{"formula": "titanium molybdenum cobalt silicide (Ti3MoCo2Si3)", "sg": "Amm2", "case": "(010) slab, t_film = 5.4 Å", "xc": "r²SCAN+rVV10", "net magnetic moment μ [μB per atom]": 0.29}
{"formula": "CoAl (cobalt monoaluminide)", "sg": "P3m1", "case": "(11-20) slab, t_film = 8.0 Å", "xc": "r²SCAN+rVV10", "net magnetic moment μ [μB per atom]": 0.71}